Calculated properties

Crystal & Theory & Remark & Reaction threshold energy from thermochemistry at 0 K [eV] \\
\hline
the gas-phase dissociative electron attachment e⁻ + GaCpMe2 → GaCpMe + CH3⁻ & ωB97M-V//ωB97X-D3(BJ) & not checked against measurements & 3.06 \\